Calculated properties

formula	symmetry	method	result
trigonal In2Ti4V2N5	P-3m1	r2SCAN	magnetic moment 0.00 μB/atom
monoclinic Bi2Sb3As3O12	Pc	r2SCAN	elastic shear modulus 15 GPa; Young's modulus E 36 GPa
tetragonal Ba2MgZn3As4	P42/mcm	r²SCAN+rVV10	magnetic moment 0.00 μB/atom
Cu2MgTiTe4	P-42m	r²SCAN+rVV10	density ρ 5.16 g/cm^3; cohesive energy Ec 3.70 eV/atom